DFT results

| Formula | Symmetry | Case | Functional | Remark | Result |
|---|---|---|---|---|---|
| Mo2Ru2CoIrSi6 | No. 42 | - | HSE06 hybrid DFT | - | cell volume per atom 14.9 Å³ per atom |
| CdTl2SiSe4 | No. 121 | - | DFT (PBEsol) | - | mh* (harmonic average over directions) 0.572 m_e; G_Hill 12.07 GPa; VRH Young's modulus 32.04 GPa; stiffness matrix element C11 45.50 GPa; stiffness matrix element C12 20.93 GPa |
| NiCu4 | No. 87 | +1.2% biaxial strain parallel to (001) | DFT-LDA | - | DOS near EF (about ±0.2 eV) 0.429 states/eV per atom |
| Ta2V3Mn | No. 166 | - | AM05 | doubtful: it includes the strain energy of another functional's geometry | formation energy per atom -0.24 eV atom⁻¹ |
| Sc2RuIr | No. 123 | - | HSE06 hybrid DFT | - | bulk modulus K 169 GPa |
| ordered W0.5Mo0.5Ni | No. 6 | - | AM05 | - | DOS near EF (about ±0.2 eV) 0.902 states/eV per atom |
| NbZr2 | P6/mmm | - | PBEsol+DMFT | - | maximum dynamically screened moment of a d shell in the paramagnetic state 0.259 μB; largest instantaneous d-electron local moment 1.789 μB; quasiparticle mass enhancement factor m*/mb 1.108 |
| CaGa2Se4 | No. 111 | - | HISS | - | theoretical minimum direct band gap 2.562 eV; stiffness matrix element C11 53.51 GPa; stiffness matrix element C12 45.98 GPa; stiffness matrix element C13 23.54 GPa; stiffness matrix element C33 58.96 GPa; stiffness matrix element C44 -0.27 GPa |
| InTi2C | No. 160 | - | rMS-RPBEl | - | DOS near EF (about ±0.2 eV) 0.309 states/eV per atom; average electron speed at the Fermi level 4.499 10⁵ m/s |
| Na5Sn2 | No. 166 | - | BEEF-vdW | - | DOS near EF (about ±0.2 eV) 0.274 states/eV per atom |
| HfZrTiN3 | No. 5 | - | PBEsol+DMFT | - | maximum dynamically screened moment of a d shell in the paramagnetic state 0.165 μB; largest instantaneous d-electron local moment 1.454 μB; quasiparticle mass enhancement factor m*/mb 1.155 |
| ordered Mg0.5Cd0.5Be2Te3 | No. 143 | - | r2SCAN meta-GGA | doubtful | me* 0.42 m_e |